First-principles data

1. rock-salt ScN (Fm-3m): PET-OMat-S+D3(BJ) (machine-learned potential) θD from elastic constants 892.9 K [measured: Debye temperature 721 K]